Ti5WC3 in P3m1 was studied in PBEsol (remark: doubtful), where its density of states within about 0.2 eV of the Fermi level equals 0.797 states/eV per atom.
Within LDA (VWN), SrLa3Zn2 in P4/mmm is found to have a density of states within about 0.2 eV of the Fermi level of 1.315 states/eV per atom.
Within mBEEF, TiAu2 in I4/mmm is found to have a density of states within about 0.2 eV of the Fermi level of 0.462 states/eV per atom, a mean Fermi velocity of 3.222 10⁵ m/s, a spin polarisation near the Fermi level of 47.83 % and a largest spin moment on one atom of 0.459 μB.
Co2HfSi2 in I4/mmm (+3% biaxial strain in the (100) plane) was studied in PBEsol, where its density of states within about 0.2 eV of the Fermi level equals 0.499 states/eV per atom, its Drude plasma energy (mean over directions) equals 4.428 eV, its resistivity times mean free path, ρλ (mean over directions) equals 12.26 10⁻¹⁶ Ω m², its energy relative to the unstrained cell equals 24.36 meV/atom and its mean in-plane stress, positive in tension equals 9.582 GPa.
Ti6AgSn in P-6m2 was studied in r2SCAN+SOC (remark: doubtful: the average over energy may be far from the value at the Fermi level itself, and can even change the other way), where its density of states within about 0.2 eV of the Fermi level equals 1.116 states/eV per atom.
IrZn2Ge in P63/mmc was studied in LDA+SOC, where its density of states within about 0.2 eV of the Fermi level equals 0.215 states/eV per atom.
Within PBEsol, YCuAl5 in P4/mmm is found to have a density of states within about 0.2 eV of the Fermi level of 0.321 states/eV per atom, a shear modulus (Hill average) of 47.83 GPa, a Young's modulus (Hill average) of 120.9 GPa, an elastic constant C11 of 170.2 GPa, an elastic constant C12 of 24.73 GPa and an elastic constant C13 of 53.58 GPa.
Within HSE12s, BaRh2Sn in R-3m is found to have a density of states within about 0.2 eV of the Fermi level of 0.328 states/eV per atom and a mean Fermi velocity of 6.598 10⁵ m/s.
Within HSE06, Ga3BN3As in P3m1 is found to have a density of states within about 0.2 eV of the Fermi level of 0.116 states/eV per atom.
Within HSEsol+SOC, In4N3Sb in P3m1 (on the lattice of In4N3As) is found to have a density of states within about 0.2 eV of the Fermi level of 0.146 states/eV per atom.
Within BEEF-vdW, CaLi2As2 in P-3m1 (on the lattice of CaCu2As2) is found to have a density of states within about 0.2 eV of the Fermi level of 0.853 states/eV per atom.
WNbS2Se2 in P-6m2 (on the lattice of WVS2Se2) was studied in r2SCAN+D3(BJ), where its density of states within about 0.2 eV of the Fermi level equals 0.459 states/eV per atom.
MoPdGa in P-6m2 was studied in r2SCAN, where its density of states within about 0.2 eV of the Fermi level equals 1.192 states/eV per atom, its mean Fermi velocity equals 2.502 10⁵ m/s, its Drude plasma energy (mean over directions) equals 4.660 eV, its Drude plasma energy (in the basal plane) equals 4.542 eV, its Drude plasma energy (along c) equals 4.889 eV and its resistivity times mean free path, ρλ (mean over directions) equals 8.277 10⁻¹⁶ Ω m².
Within LDA, YNi3Si2 in Cmmm is found to have a density of states within about 0.2 eV of the Fermi level of 0.599 states/eV per atom.
Ir2MnGa in P4/mmm was studied in optB86b-vdW, where its density of states within about 0.2 eV of the Fermi level equals 0.674 states/eV per atom, its mean Fermi velocity equals 2.750 10⁵ m/s, its spin polarisation near the Fermi level equals 87.63 % and its largest spin moment on one atom equals 3.455 μB.
Ga2AsSb in P4/nmm (on the lattice of In2AsSb) was studied in r2SCAN, where its density of states within about 0.2 eV of the Fermi level equals 0.382 states/eV per atom.
Sb4AlNAs4 in I-4 was studied in PBEsol, where its density of states within about 0.2 eV of the Fermi level equals 0.201 states/eV per atom.
Within optB88-vdW, Ag2SnGeTe4 in Fmm2 is found to have a density of states within about 0.2 eV of the Fermi level of 0.185 states/eV per atom.
Hf2MoCu in Fm-3m (on the lattice of Hf2MoPd) was studied in HSE06, where its density of states within about 0.2 eV of the Fermi level equals 0.548 states/eV per atom and its mean Fermi velocity equals 5.083 10⁵ m/s.
Within WC, HfTaMo2 in P4/mmm is found to have a density of states within about 0.2 eV of the Fermi level of 1.208 states/eV per atom and a mean Fermi velocity of 4.644 10⁵ m/s.
Within HSE06, WMo2 in Cmcm is found to have a density of states within about 0.2 eV of the Fermi level of 0.400 states/eV per atom.
InRh2NiC in P4/mmm was studied in HSE06, where its density of states within about 0.2 eV of the Fermi level equals 0.269 states/eV per atom, its shear modulus (Hill average) equals 74.07 GPa, its Young's modulus (Hill average) equals 200.7 GPa, its elastic constant C11 equals 408.7 GPa, its elastic constant C12 equals 168.2 GPa and its elastic constant C13 equals 153.8 GPa.
Au2Ge2BiSb in Pm (-0.5% uniaxial strain along [001]) was studied in r2SCAN, where its density of states within about 0.2 eV of the Fermi level equals 0.426 states/eV per atom.
PtB in Cmcm (on the lattice of NiB) was studied in LDA, where its density of states within about 0.2 eV of the Fermi level equals 0.164 states/eV per atom and its mean Fermi velocity equals 9.295 10⁵ m/s.